{"formula": "CdKNaTe2", "sg": "I-4m2", "xc": "LDA", "enthalpy of formation [eV per atom]": -0.74}
{"formula": "Cu3Ga2Y", "sg": "Cmmm", "xc": "PET-MAD-S 1.6 (machine-learned potential)", "volume [Å³/atom]": 15.4}
{"formula": "Y4RuZn3", "sg": "P4/mmm", "xc": "r2SCAN", "mean density of states in a window of roughly ±0.2 eV centred on EF [states/eV per atom]": 0.736}
{"formula": "Cu2SnY2", "sg": "Cmmm", "xc": "HSE06", "calculated VBM–CBM gap [eV]": 0.00}
{"formula": "BrClF2Pb2", "sg": "P4mm", "xc": "HSE06+BSE", "BSE refractive index at 589 nm": 2.466}
{"formula": "Cu2HgIn2Se4S", "sg": "Cm", "xc": "HSE06", "enthalpy of formation [eV per atom]": -0.53}
{"formula": "CaO8P2Zr", "sg": "P-3m1", "xc": "PBEsol", "Hill-averaged shear modulus GH [GPa]": 45.42, "Young's modulus E in the Hill approximation [GPa]": 115.8, "second-order elastic constant C11 [GPa]": 186.5, "second-order elastic constant C12 [GPa]": 88.99, "second-order elastic constant C13 [GPa]": 37.42}
{"formula": "BaCaAgBi", "sg": "F-43m", "xc": "PBEsol", "enthalpy of formation [eV per atom]": -0.61}
{"formula": "GeLa3", "sg": "I4/mmm", "case": "with the lattice vectors of La3Sn", "xc": "HSE06", "calculated VBM–CBM gap [eV]": 0.00}
{"formula": "Rb2S4ScY", "sg": "P2/m", "xc": "HSE06+BSE", "BSE refractive index at 589 nm": 2.501}
{"formula": "ZnSnBi2", "sg": "R3m", "xc": "r2SCAN", "mass per unit volume [g/cm^3]": 7.246, "mean nearest-neighbour distance [Å]": 2.791, "lattice constant a [Å]": 4.617, "c lattice constant [Å]": 22.42, "mean distance d_avg of the 4 nearest atoms from the Bi site [Å]": 2.846}
{"formula": "Zn2Ga3ScO8", "sg": "R-3m", "xc": "r2SCAN", "remark": "without LO-TO splitting", "highest phonon wavenumber at q = 0 (without LO–TO splitting) [cm⁻¹]": 688}
{"formula": "F2Zn", "sg": "R-3m", "xc": "rev-vdW-DF2", "lattice constant a [Å]": 3.191, "c lattice constant [Å]": 12.22, "mass per unit volume [g/cm^3]": 4.778, "mean nearest-neighbour distance [Å]": 2.073, "experiment": "F2Zn (tetragonal, P42/mnm): density 4.95 g/cm³"}
{"formula": "Al3Cu3Hf3Ir2Ni", "sg": "Imm2", "xc": "HSE06", "volume [Å³/atom]": 15.0}
{"formula": "AsF4K", "sg": "C2", "xc": "r2SCAN+D3(BJ)-ATM", "remark": "without LO-TO splitting", "highest phonon wavenumber at q = 0 (without LO–TO splitting) [cm⁻¹]": 618}
{"formula": "FMgS", "sg": "C2/m", "xc": "SevenNet-0 (machine-learned potential)", "remark": "without LO-TO splitting", "highest phonon wavenumber at q = 0 (without LO–TO splitting) [cm⁻¹]": 420}
{"formula": "ZnAg2SiS4", "sg": "Pmn21", "xc": "r2SCAN", "frequency of the lowest Γ-point optical mode (negative values denote imaginary frequencies) [cm⁻¹]": 35.00, "direction-averaged optical dielectric constant": 5.813, "orientationally averaged refractive index in the long-wavelength limit": 2.411}
{"formula": "InNTi2", "sg": "R-3m", "case": "with the lattice vectors of Hf2InN", "xc": "r2SCAN", "mean nearest-neighbour distance [Å]": 2.407, "mean distance d_avg of the 3 nearest atoms from the Ti site [Å]": 2.134}
{"formula": "HfNb2Ru3", "sg": "P4/mmm", "xc": "optB88-vdW", "remark": "doubtful: it includes the strain energy of another functional's geometry", "enthalpy of formation [eV per atom]": -0.36}
{"formula": "MgNSc2", "sg": "P6_3/mmc", "xc": "PBEsol", "remark": "without LO-TO splitting", "highest phonon wavenumber at q = 0 (without LO–TO splitting) [cm⁻¹]": 483}
{"formula": "AuCuV6", "sg": "Pm-3", "xc": "r2SCAN", "volume [Å³/atom]": 13.5}
{"formula": "Cd2ClFH4Rb2", "sg": "I4/mmm", "xc": "rVV10", "volume [Å³/atom]": 18.2}
{"formula": "Al5As2N2P", "sg": "R3m", "xc": "PET-OMat-S (machine-learned potential)", "remark": "without LO-TO splitting", "highest phonon wavenumber at q = 0 (without LO–TO splitting) [cm⁻¹]": 681}
{"formula": "moncheite (PtTe2)", "case": "-1.6% (0001) biaxial strain", "xc": "rev-vdW-DF2", "mean density of states in a window of roughly ±0.2 eV centred on EF [states/eV per atom]": 0.428, "⟨vF⟩ [10⁵ m/s]": 5.193, "total energy per atom referenced to zero strain [meV atom⁻¹]": 6.091, "mean biaxial stress (tension positive) [GPa]": -2.335}